magnesite (MgCO3) in R-3c by PW91 → hole effective mass mh* harmonically averaged over directions 3.643 m_e
Li5PS4Cl2 in Amm2, orthorhombic, -1% (001) biaxial strain by GLLB-SC → hole effective mass mh* harmonically averaged over directions 1.506 m_e
Al2GaN3 in P3m1, trigonal by PBEsol → hole effective mass mh* harmonically averaged over directions 0.712 m_e
rutile-type VF2, -1% (001) biaxial strain by PBE+U → hole effective mass mh* harmonically averaged over directions 3.054 m_e, maximum site-projected spin moment 2.787 μ_B, E_strain 1.079 meV/atom, average in-plane stress (tensile positive) -1.330 GPa
Cu2ScAlO4 in P2/m by PBEsol (remark: doubtful) → hole effective mass mh* harmonically averaged over directions 1.186 m_e
cubic perovskite AlLaO3, uniaxial strain ∥ [110]: +3% by PBEsol → hole effective mass mh* harmonically averaged over directions 0.916 m_e, E_strain 9.783 meV/atom, uniaxial stress (tension positive) 9.806 GPa
SnC in P63mc, +2% biaxial strain in the (0001) plane by PBEsol → hole effective mass mh* harmonically averaged over directions 0.183 m_e, E_strain 11.97 meV/atom, average in-plane stress (tensile positive) 6.132 GPa
Ga2Al2SbAs3 in Fmm2 by PBEsol → hole effective mass mh* harmonically averaged over directions 0.131 m_e
CaPbC2O6 in R-3 by LDA+U (remark: doubtful) → hole effective mass mh* harmonically averaged over directions 2.761 m_e
HfSiC2 in P6_3mc, hexagonal by r2SCAN → hole effective mass mh* harmonically averaged over directions 1.331 m_e
SnSi5Ge6 in Pm, -1.6% uniaxial strain along [100] by GFN1-xTB (tight binding) → hole effective mass mh* harmonically averaged over directions 0.173 m_e, E_strain 1.812 meV/atom, uniaxial stress (tension positive) -1.516 GPa
Li2VNbO6 in R-3 by PBE → hole effective mass mh* harmonically averaged over directions 2.046 m_e, Hill shear modulus 99.71 GPa, E_Hill 242.9 GPa, C11 278.0 GPa, C12 57.58 GPa
La5ScO9 in R3, rhombohedral by rSCAN (remark: doubtful) → hole effective mass mh* harmonically averaged over directions 6.121 m_e
Sn2CO6 in C2 by PBE+rVV10L (remark: doubtful: it relaxed to a cell whose proportions differ from the given one's by over 8%) → hole effective mass mh* harmonically averaged over directions 3.972 m_e
Sc2Ge2Te5 in P-3m1, trigonal, at 2 GPa by rev-vdW-DF2 → hole effective mass mh* harmonically averaged over directions 0.499 m_e
Pb3SnTi2O9 in Cm by BLYP → hole effective mass mh* harmonically averaged over directions 0.622 m_e
YNbO4 in P-4m2, tetragonal by revPBE → hole effective mass mh* harmonically averaged over directions 1.751 m_e
NaLiS2 in P6_3/mmc, hexagonal, (0001) in-plane biaxial strain of +2.25%, no out-of-plane cell relaxation by PBE → hole effective mass mh* harmonically averaged over directions 0.802 m_e, E_strain 4.054 meV/atom, average in-plane stress (tensile positive) 1.625 GPa
TaNbO5 in Pm, monoclinic, uniaxial strain ∥ [001]: -1% by PBE → hole effective mass mh* harmonically averaged over directions 1.907 m_e
Al3PAs2 in P3m1, trigonal by PBEsol → hole effective mass mh* harmonically averaged over directions 0.267 m_e
rock salt CsF by LDA → hole effective mass mh* harmonically averaged over directions 1.747 m_e
Sb2S3, sheet by PBE (remark: doubtful) → hole effective mass mh* harmonically averaged over directions 0.442 m_e
chalcopyrite MgSiAs2 in I-42d, tetragonal by PBE+D2 → hole effective mass mh* harmonically averaged over directions 0.214 m_e
In2Te5 in I4/m by PBE → hole effective mass mh* harmonically averaged over directions 0.454 m_e